{"formula": "Hf4RhAg", "sg": "P4/mmm", "xc": "PET-MAD-S 1.6 (machine-learned potential)", "elastic modulus C44 [GPa]": 76.38, "Voigt-Reuss-Hill Poisson ratio ν_VRH": 0.318, "aggregate compressional wave velocity V_P [km/s]": 3.781, "shear sound speed (polycrystalline) [km/s]": 1.955, "θ_D from elastic constants [K]": 241.7}
{"formula": "HgLi4N2", "sg": "R-3m, No. 166", "xc": "PET-OMAD-S (machine-learned potential)", "elastic modulus C44 [GPa]": 39.35, "Voigt-Reuss-Hill Poisson ratio ν_VRH": 0.217, "aggregate compressional wave velocity V_P [km/s]": 4.796, "shear sound speed (polycrystalline) [km/s]": 2.882, "θ_D from elastic constants [K]": 428.6}
{"formula": "Ni2PbTi", "sg": "Fm-3m, No. 225", "xc": "DFT (LDA)", "elastic modulus C44 [GPa]": 50.07, "Voigt-Reuss-Hill Poisson ratio ν_VRH": 0.428}
{"formula": "Na2Ag2SeTe", "sg": "P-6m2", "xc": "DFT (PBEsol)", "elastic modulus C44 [GPa]": 10.22, "Voigt-Reuss-Hill Poisson ratio ν_VRH": 0.328, "aggregate compressional wave velocity V_P [km/s]": 3.026, "shear sound speed (polycrystalline) [km/s]": 1.531, "θ_D from elastic constants [K]": 177.9}
{"formula": "Ag2Mg4Pd", "sg": "R-3m, No. 166", "xc": "SevenNet-0 (machine-learned potential)", "elastic modulus C44 [GPa]": 15.20, "Voigt-Reuss-Hill Poisson ratio ν_VRH": 0.349, "aggregate compressional wave velocity V_P [km/s]": 3.896, "shear sound speed (polycrystalline) [km/s]": 1.877, "θ_D from elastic constants [K]": 232.7}
{"formula": "CuSnBiTe", "sg": "R3m", "xc": "PET-MAD-S 1.6 (machine-learned potential)", "elastic modulus C44 [GPa]": 11.29, "Voigt-Reuss-Hill Poisson ratio ν_VRH": 0.325, "aggregate compressional wave velocity V_P [km/s]": 3.034, "shear sound speed (polycrystalline) [km/s]": 1.546, "θ_D from elastic constants [K]": 163.1}
{"formula": "NaGaSi", "sg": "P4/nmm", "xc": "PET-OMAD-S (machine-learned potential)", "elastic modulus C44 [GPa]": 17.89, "Voigt-Reuss-Hill Poisson ratio ν_VRH": 0.322, "aggregate compressional wave velocity V_P [km/s]": 4.157, "shear sound speed (polycrystalline) [km/s]": 2.131, "θ_D from elastic constants [K]": 258.7}
{"formula": "CdGaNi2", "sg": "P4/mmm, No. 123", "xc": "SevenNet-l3i5 (machine-learned potential)", "elastic modulus C44 [GPa]": 39.81, "Voigt-Reuss-Hill Poisson ratio ν_VRH": 0.380, "aggregate compressional wave velocity V_P [km/s]": 4.457, "shear sound speed (polycrystalline) [km/s]": 1.964, "θ_D from elastic constants [K]": 275.2}
{"formula": "Hf2NiW", "sg": "P4/mmm, No. 123", "xc": "SevenNet-l3i5 (machine-learned potential)", "elastic modulus C44 [GPa]": 33.02, "Voigt-Reuss-Hill Poisson ratio ν_VRH": 0.400, "aggregate compressional wave velocity V_P [km/s]": 3.833, "shear sound speed (polycrystalline) [km/s]": 1.565, "θ_D from elastic constants [K]": 204.3}
{"formula": "BaGe2PdSi", "sg": "I4mm, No. 107", "xc": "PET-OMat-S (machine-learned potential)", "elastic modulus C44 [GPa]": 44.81, "Voigt-Reuss-Hill Poisson ratio ν_VRH": 0.283, "aggregate compressional wave velocity V_P [km/s]": 4.190, "shear sound speed (polycrystalline) [km/s]": 2.304, "θ_D from elastic constants [K]": 274.6}
{"formula": "BrHTeZr", "sg": "R3m, No. 160", "xc": "SevenNet-0+D3(BJ) (machine-learned potential)", "elastic modulus C44 [GPa]": 9.55, "Voigt-Reuss-Hill Poisson ratio ν_VRH": 0.311}
{"formula": "LaZn3Si", "sg": "P4mm", "xc": "MACE-MPA-0 (machine-learned potential)", "elastic modulus C44 [GPa]": 52.71, "Voigt-Reuss-Hill Poisson ratio ν_VRH": 0.251, "aggregate compressional wave velocity V_P [km/s]": 4.659, "shear sound speed (polycrystalline) [km/s]": 2.685, "θ_D from elastic constants [K]": 331.6}
{"formula": "NiPtW", "sg": "I4mm, No. 107", "xc": "MACE-MPA-0 (machine-learned potential)", "elastic modulus C44 [GPa]": 116.4, "Voigt-Reuss-Hill Poisson ratio ν_VRH": 0.333, "aggregate compressional wave velocity V_P [km/s]": 4.607, "shear sound speed (polycrystalline) [km/s]": 2.304, "θ_D from elastic constants [K]": 318.6}
{"formula": "AgMgSc4", "sg": "P4/mmm, No. 123", "xc": "MACE-MPA-0 (machine-learned potential)", "elastic modulus C44 [GPa]": 47.49, "Voigt-Reuss-Hill Poisson ratio ν_VRH": 0.284, "aggregate compressional wave velocity V_P [km/s]": 4.706, "shear sound speed (polycrystalline) [km/s]": 2.584, "θ_D from elastic constants [K]": 301.3}
{"formula": "K2NiO2Se2Sr2", "sg": "I4/mmm, No. 139", "xc": "PET-OMat-S (machine-learned potential)", "elastic modulus C44 [GPa]": 21.08, "Voigt-Reuss-Hill Poisson ratio ν_VRH": 0.275}
{"formula": "H3PdRb", "sg": "P63/mmc, No. 194", "xc": "MACE-MPA-0 (machine-learned potential)", "elastic modulus C44 [GPa]": 4.92, "Voigt-Reuss-Hill Poisson ratio ν_VRH": 0.293}
{"formula": "Al3AsP2", "sg": "P3m1, No. 156", "xc": "PET-OMAD-S (machine-learned potential)", "elastic modulus C44 [GPa]": 34.99, "Voigt-Reuss-Hill Poisson ratio ν_VRH": 0.280, "H_V (empirical estimate) [GPa]": 6.054, "aggregate compressional wave velocity V_P [km/s]": 6.803, "shear sound speed (polycrystalline) [km/s]": 3.759, "θ_D from elastic constants [K]": 450.2}
{"formula": "CoO2Pb2Se2Zn", "sg": "P3m1, No. 156", "xc": "SevenNet-0 (machine-learned potential)", "remark": "not the ground state", "elastic modulus C44 [GPa]": 15.14, "Voigt-Reuss-Hill Poisson ratio ν_VRH": 0.364, "aggregate compressional wave velocity V_P [km/s]": 3.007, "shear sound speed (polycrystalline) [km/s]": 1.390, "θ_D from elastic constants [K]": 168.7}
{"formula": "ScLaPt2Al2", "sg": "P-3m1", "xc": "SevenNet-l3i5 (machine-learned potential)", "elastic modulus C44 [GPa]": 15.78, "Voigt-Reuss-Hill Poisson ratio ν_VRH": 0.408}
{"formula": "CuHfInPt", "sg": "F-43m, No. 216", "xc": "DFT (PBEsol)", "elastic modulus C44 [GPa]": 81.72, "Voigt-Reuss-Hill Poisson ratio ν_VRH": 0.388}
{"formula": "Cl6NaV", "sg": "R-3, No. 148", "xc": "PET-OMAD-S (machine-learned potential)", "elastic modulus C44 [GPa]": 6.17, "Voigt-Reuss-Hill Poisson ratio ν_VRH": 0.286, "aggregate compressional wave velocity V_P [km/s]": 2.154, "shear sound speed (polycrystalline) [km/s]": 1.179, "θ_D from elastic constants [K]": 133.3}
{"formula": "Al3CoNiRu", "sg": "P4mm, No. 99", "xc": "PET-OMat-S (machine-learned potential)", "elastic modulus C44 [GPa]": 114.1, "Voigt-Reuss-Hill Poisson ratio ν_VRH": 0.266, "aggregate compressional wave velocity V_P [km/s]": 6.688, "shear sound speed (polycrystalline) [km/s]": 3.779, "θ_D from elastic constants [K]": 539.6}
{"formula": "NaRhS2", "sg": "P-3m1, No. 164", "xc": "PET-MAD-S 1.6 (machine-learned potential)", "elastic modulus C44 [GPa]": 33.26, "Voigt-Reuss-Hill Poisson ratio ν_VRH": 0.265, "aggregate compressional wave velocity V_P [km/s]": 5.320, "shear sound speed (polycrystalline) [km/s]": 3.009, "θ_D from elastic constants [K]": 381.9}
{"formula": "AsIn6P3Sb2", "sg": "P3m1, No. 156", "xc": "DFT (PBEsol)", "elastic modulus C44 [GPa]": 22.02, "Voigt-Reuss-Hill Poisson ratio ν_VRH": 0.306, "H_V (empirical estimate) [GPa]": 3.641, "aggregate compressional wave velocity V_P [km/s]": 4.042, "shear sound speed (polycrystalline) [km/s]": 2.135, "θ_D from elastic constants [K]": 231.9}
{"formula": "NPtScTi2", "sg": "I4/mcm, No. 140", "xc": "DFT (PBEsol)", "elastic modulus C44 [GPa]": 89.96, "Voigt-Reuss-Hill Poisson ratio ν_VRH": 0.284, "aggregate compressional wave velocity V_P [km/s]": 6.228, "shear sound speed (polycrystalline) [km/s]": 3.423, "θ_D from elastic constants [K]": 469.8}
{"formula": "Ga2PdPtZr2", "sg": "P-6m2, No. 187", "xc": "PET-OMAD-S (machine-learned potential)", "elastic modulus C44 [GPa]": 40.46, "Voigt-Reuss-Hill Poisson ratio ν_VRH": 0.338, "aggregate compressional wave velocity V_P [km/s]": 4.347, "shear sound speed (polycrystalline) [km/s]": 2.153, "θ_D from elastic constants [K]": 281.5}
{"formula": "Cu2GaMg", "sg": "P4/mmm, No. 123", "xc": "SevenNet-l3i5 (machine-learned potential)", "remark": "doubtful: it relaxed to a cell whose proportions differ from the given one's by over 8%", "elastic modulus C44 [GPa]": 34.94, "Voigt-Reuss-Hill Poisson ratio ν_VRH": 0.364, "aggregate compressional wave velocity V_P [km/s]": 4.448, "shear sound speed (polycrystalline) [km/s]": 2.058, "θ_D from elastic constants [K]": 284.8}
{"formula": "Al3CuIrNi", "sg": "P4mm, No. 99", "xc": "MACE-MPA-0 (machine-learned potential)", "elastic modulus C44 [GPa]": 103.2, "Voigt-Reuss-Hill Poisson ratio ν_VRH": 0.323, "aggregate compressional wave velocity V_P [km/s]": 5.697, "shear sound speed (polycrystalline) [km/s]": 2.914, "θ_D from elastic constants [K]": 414.4}
{"formula": "CuNiRu2", "sg": "P4mm, No. 99", "xc": "MACE-MPA-0 (machine-learned potential)", "elastic modulus C44 [GPa]": 133.3, "Voigt-Reuss-Hill Poisson ratio ν_VRH": 0.292, "aggregate compressional wave velocity V_P [km/s]": 5.702, "shear sound speed (polycrystalline) [km/s]": 3.088, "θ_D from elastic constants [K]": 438.4}
{"formula": "AsBa", "sg": "P-6m2, No. 187", "xc": "SG4", "elastic modulus C44 [GPa]": 17.18, "Voigt-Reuss-Hill Poisson ratio ν_VRH": 0.298, "aggregate compressional wave velocity V_P [km/s]": 3.360, "shear sound speed (polycrystalline) [km/s]": 1.803, "θ_D from elastic constants [K]": 183.9}
{"formula": "PbS3Sr2", "sg": "P-3m1, No. 164", "xc": "PET-MAD-S 1.6 (machine-learned potential)", "elastic modulus C44 [GPa]": 43.02, "Voigt-Reuss-Hill Poisson ratio ν_VRH": 0.241, "aggregate compressional wave velocity V_P [km/s]": 4.494, "shear sound speed (polycrystalline) [km/s]": 2.625, "θ_D from elastic constants [K]": 287.4}
{"formula": "Ag2GeMgTe4", "sg": "I-4, No. 82", "xc": "DFT (LDA)", "elastic modulus C44 [GPa]": 17.89, "Voigt-Reuss-Hill Poisson ratio ν_VRH": 0.386, "aggregate compressional wave velocity V_P [km/s]": 3.511, "shear sound speed (polycrystalline) [km/s]": 1.514, "θ_D from elastic constants [K]": 163.3}